Calculated properties

crystal, space group, system, method, ΔEf [eV]
BeGePAs, I212121, "neutral Be-on-As antisite, 64-atom cell, from the pure elements", MACE-MPA-0 (machine-learned potential), 2.2
intermetallic Nb₆RuAu, Pm-3, "neutral ruthenium vacancy, 32-atom supercell, elemental reference states", r²SCAN, 4.6